Calculated properties

formula & space group & system & theory & remark & result \\
\hline
the aqueous cleavage of the Si-N bond of Si(NH2)2(OH)-N(SiH3)2 (a cluster model of silicon nitride) by HF with HCl & - & 3 further explicit waters, etchant at 1 mol/L, its parts already together, associative path & r²SCAN-D4/SMD//B3LYP-D4 & this method missed its lab check & relative Gibbs energy of intermediate 4 (adduct, 25 °C, separated reactants taken as zero) -74.2 kJ mol⁻¹; Gibbs free energy of TS5 (H transfer) relative to the separated reactants at 25 °C -48.7 kJ mol⁻¹; G(fifth intermediate, adduct) − G(separated reactants) at 25 °C -97.5 kJ mol⁻¹; ΔG‡ of the Si-N bond-breaking transition state TS6 with respect to the separated reactants at 25 °C -81.8 kJ mol⁻¹; ΔG of the product complex vs. separated reactants (25 °C) -138.9 kJ mol⁻¹ \\
Ru(10$\bar{1}$0) with 1.1×10¹⁴ F/cm² on its terrace & - & etch step *RuO3 + *F → RuO3F(g) (the Ru is an adatom, and takes F from the terrace), 0.92 nm² cell & rev-vdW-DF2//r²SCAN+rVV10 & not checked against measurements; its electronic state is in doubt; r2SCAN+rVV10's magnetism here may be an artefact & activation barrier from the start of the path 0.29 eV; reverse reaction barrier with the products still adsorbed 0.18 eV \\
(110)-oriented silicon in which every top surface atom carries one H atom & - & etch step H2O2(g) → H2O (near the surface, with no covalent bond to it) + O (on the site's own Si and its neighbour Si), with the surface's Si-Si (the named bond) parted (the first reaction of H2O2 near the Si-Si chain bond of (*Si)(*SiH)2SiH), 1.25 nm² cell & HSE06-D3(BJ)//r²SCAN+rVV10 & not checked against measurements & ΔE$_{ads}$ prior to reaction (< 0 when bound) -0.16 eV; reaction energy ΔE$_r$ (product relative to isolated reactants) -4.68 eV \\
IGZO (InGaZnO$_4$) & P2/m, monoclinic & (Al$_{\mathrm{Zn}}$–Va$_{\mathrm{Zn}}$) defect complex, with its cations ordered, net spin 1 μB at charge +2 and 0 μB at charge +1 & DD-r²SCAN & one charge is never the lowest (negative U); such values missed their lab check & vertical emission energy for radiative electron capture at charge state +2 0.83 eV; Franck-Condon photoionization energy for electron release from charge +1 3.93 eV; E$_{em}$^vert (h⁺ capture, initial q = +1) 0.15 eV; Franck-Condon photoionization energy for hole release from charge +2 3.25 eV \\
indium gallium oxide (amorphous, 1 In per 5 Ga) & - & O atom (bonded to 3 Ga at 1.87 to 1.90 Å), defect-free, quenched sample 5 & HSE06 on r²SCAN geometries & such values missed their lab check; a learned potential made the glass & C_Q (e²qQ/h) of ¹⁷O 5.80 MHz \\
H-covered InN(0001) & - & reaction AlCl3(g) + H* → AlCl2* + HCl(g) (exchange with a surface group; the molecule's Cl atom bonds to the surface group's H atom, and the rest of the molecule stays on the surface) at a surface In atom, H on three top atoms in four, 1.30 nm² cell & transition-state theory on RPBE//r²SCAN+rVV10 & not checked against measurements & decadic logarithm of the rate per available site in 1/s, from the gas phase over the barrier, at 1 Torr and 400 °C -6.0; decadic logarithm of the rate per available site in 1/s, from the gas phase over the barrier, at 1 Torr and 550 °C -4.6; decadic logarithm of the rate per available site in 1/s, from the gas phase over the barrier, at 1 Torr and 700 °C -3.6; log10 k$_{ads}$→TS (k in s⁻¹) at 400 °C 0.8; log10 k$_{ads}$→TS (k in s⁻¹) at 550 °C 3.0; log10 k$_{ads}$→TS (k in s⁻¹) at 700 °C 4.5 \\
amorphous In-Ga-Zn oxide (In:Ga:Zn = 10:1:1) & - & Ga atom (neighbours O at 1.80, 1.82, 1.87 and 1.87 Å; nearest metal Zn at 3.03 Å), defect-free, quenched sample 6 & LAK ΔSCF on r²SCAN geometries & not checked against measurements; a learned potential made the glass & core-electron binding energy shift ΔCEBE of Ga 2p from the Ga mean in the defect-free film -0.27 eV \\
MgZnSe$_2$ & P$\bar{4}$m2, tetragonal & Ni$_{\mathrm{Mg}}$ defect, an ordered alloy & HSE06 & this method missed its lab check on levels & FWHM at 300 K of the luminescence from hole capture by a centre of charge -1 0.28 eV \\